| formula | space group | case | theory | result |
|---|---|---|---|---|
| Fe2 Mg1 Zr2 | P4/mbm, No. 127 | - | r²SCAN | volume 18.2 Å³/atom |
| Au1 Ni1 S2 | R$\bar{3}$m, No. 166 | - | r²SCAN | energy of formation -0.34 eV/atom |
| BaTiS3 | Cmc21 | (100) surface | r²SCAN | surface energy 0.41 J/m2 |
| Al3 Fe1 | P4/mmm, No. 123 | - | r²SCAN | largest atomic moment 1.31 μB; magnetisation 0.00 T; size of the spin polarisation at Fermi level 0.00 %; lead of parallel spins over the best other order -28 meV per magnetic atom |